Ti(CO3)2 (P2_1/c); r2SCANh; ΔEf: -1.99 eV/atom
Zn2SiS4 (I-42m); G0W0 with the Wannier-Mott model (from r2SCAN) (remark: estimated for the indirect exciton, with the direct one at 4.75 eV, and with the binding by the Wannier-Mott model); calculated Eg^opt (G0W0+BSE): 4.50 eV